DFT results

gas-phase dissociation Cu(NH2)(acac) → Cu(acac) + NH2, acac: acetylacetonato by ωB97M-V//ωB97X-D3(BJ) (remark: not checked against measurements; the double hybrid and the other functionals disagree) => BDE(0 K) 2.35 eV
CoSi2, (331) surface, fluorite structure, unreconstructed, terrace ending in a whole Si-Co-Si layer, vicinal to (111), third lowest-energy edge termination in PBEsol at midway chemical potentials, whose least coordinated atom is Co with 4 neighbours, with 1 fewer Si atom per period than the crystal and its terraces would have by RPBE on rescaled PBEsol geometries (remark: not checked against measurements) => work function Φ 4.42 eV
additional copper atom in the amorphous Nb2O5 matrix, charge state +1, averaged over cells by DD-PBE0 on r²SCAN geometries (remark: not checked against measurements; a learned potential made the glass) => effective migration barrier over 10 Å, measured from the lowest site 0.82 eV
H_i in a-In-Ga-Zn-O (In:Ga:Zn = 1:3:6), site-averaged by r²SCAN (remark: a learned potential made the glass; not checked against measurements; leaves out levels buried in the valence band, so may be too shallow; some of its traps are shallow in r2SCAN, and may ionise in a larger cell) => filled Kohn-Sham defect level relative to the conduction band minimum (charge -1, as a hydroxyl beside two trapped electrons) -0.44 eV
amorphous In-Ga-Zn oxide (In:Ga:Zn = 3:1:2), In atom (neighbours O at 2.06, 2.09, 2.17 and 2.20 Å; H at 1.94 and 1.97 Å; nearest metal Zn at 3.02 Å; 1.92 Å from the defect) at an O vacancy holding two H (charge 0; as two H on metals; the missing O was bonded to 4 In; nearest metals In at 1.9 Å, In at 2.2 Å, In at 2.4 Å, In at 2.4 Å and Ga at 3.4 Å) by LAK on r²SCAN geometries (remark: such values missed their lab check, which had only other elements; a learned potential made the glass) => ¹¹⁵In NQCC (C_Q) 102 MHz, η (EFG) 0.78
layered hexagonal phase of AlN with a scandium cation fraction of 8.33%, constrained to stay flat, film constrained in plane to the (0001) net of the wurtzite phase, equibiaxial strain -2%, alloy modeled by one Al44Sc4N48 SQS by GGA-PBEsol (remark: not checked against measurements) => a-axis lattice parameter 3.087 Å, c-axis length 4.520 Å
a free-standing (100) film of 6 cation layers cut from non-polar orthorhombic (Pbcn) ZrO2, indexed on a 5.0 × 5.6 × 5.2 Å cell, with 2 H2O taken up on each face per 29 Å² cell by one-shot HSE06 on r²SCAN+rVV10 orbitals and geometries (remark: this method missed its lab check; the Pbcn crystal isn't quite a minimum; sensitive to the arrangement of H; the k-mesh can miss a band edge) => ionisation energy from the bulk band edge (mean of both faces) 6.99 eV
HfO2 (polar orthorhombic Pca2₁) doped with Ba on 6.25% of the cation sublattice and charge-balanced by vacancies on 3.12% of O sites, (001) growth plane, +2% biaxial strain, disorder represented by a single quasi-random Hf30Ba2O62 supercell by r²SCAN+rVV10 => average volume per cation 34.74 Å³, mean polar shift of the anions from ideal fluorite positions 0.266 Å, mean in-plane stress (tensile positive) 7.3 GPa
InGaZnO4 in a low-density amorphous state at 5.53 g/cm³, Zn atom (bonded to 4 O; 3.98 Å from the defect) at an O vacancy holding two H (charge 0; as two H on metals; the missing O was bonded to 2 In and 1 Zn; nearest metals In at 2.0 Å, Zn at 2.1 Å, In at 2.1 Å, Zn at 3.6 Å and Zn at 3.6 Å) by LAK on r²SCAN geometries (remark: such values missed their lab check; a learned potential made the glass) => nuclear quadrupole coupling constant C_Q of ⁶⁷Zn 24.6 MHz
the gas-phase dissociative ionization e⁻ + CaCl → Ca⁺ + Cl + 2 e⁻ by B2GP-PLYP-D3(BJ)//ωB97X-D3(BJ) (remark: not checked against measurements) => thermochemical onset at 0 K 10.14 eV
Ge–H oxidation in GeH2(SiH3)–H (SiGe model cluster) by HO2⁻(aq), single-step oxidation in 1 M etchant, 3 extra water molecules treated explicitly by ωB97M-V/SMD//B3LYP-D4 (remark: this method missed its lab check; B3LYP-D4 and ωB97M-V disagree, so the saddle may be misplaced; probably too high, as this functional overestimates saddles with a long O-O bond; ωB97M-V's barriers for Ge and SiGe are far above those from measured etch rates) => activation free energy at 25 °C (largest rise from the reactants or any earlier minimum) 137.7 kJ/mol, base-10 logarithm of the per-bond Eyring rate in s⁻¹ at 25 °C and an etchant concentration of 1 mol L⁻¹ -11.3, decimal logarithm of the second-order Eyring rate coefficient per bond in dm³ mol⁻¹ s⁻¹ at 25 °C and infinite dilution -11.3
the reaction Al(CH3CH(CH2)CH3)* → Al* + CH3CH(CH2)CH3* on Al-terminated γ-TiAl(110) by r²SCAN+rVV10//rev-vdW-DF2 (remark: this method puts whole depositions too far uphill; the slab's lower magnetic state isn't used) => energy of reaction with all species adsorbed separately 1.28 eV
sublimation of 1/2 Co2(CO)8(s) to CoC4O4(g), molecular solid, space group: P21/m, formula units per primitive cell: 4 by PBE0-D4//rev-vdW-DF2 (remark: the same calculation in rev-vdW-DF2 missed its lab check on differences between like compounds) => vibrationless sublimation energy Δ_subE at 0 K 109.0 kJ/mol, molar enthalpy of sublimation at T = 298 K 102.0 kJ/mol
gaseous AlMe2 by PBE0-D3(BJ) => Al-C bond distance, center to ligand 1.969 Å, intrinsic atomic orbital charge on the central Al 0.76 e, q_Bader(Al), central atom 1.49 e
aqueous wet-etch step in which water, with help from H3PO4, breaks the Si-O bond of the low-k OSG model Si(OSiH3)(CH3)2-OSiH3, 3 extra explicit H2O, [etchant] = 1 M, direct route, no adduct by PBE0-D3(BJ)/SMD//B3LYP-D4 (remark: this method missed its lab check; the change with temperature is unreliable) => base-10 logarithm of the per-bond Eyring rate in s⁻¹ at 80 °C and an etchant concentration of 1 mol L⁻¹ -3.9, base-10 logarithm of the per-bond Eyring rate in s⁻¹ at 160 °C and an etchant concentration of 1 mol L⁻¹ -2.7
ZnO (P63mc) at a doping level of 2.6×10²¹ cm⁻³ (6.25% substitution of Zn by Be), regularly spaced neutral dopants, constrained to the pristine r2SCAN cell, no SO coupling by HSE06 on r²SCAN geometries (remark: not checked against measurements) => number of delocalized host-band carriers per dopant atom 0.00, calculated forbidden energy gap of the dopant-free host 2.514 eV, calculated eigenvalue gap between occupied and empty bands of the doped system on the k-mesh used 2.603 eV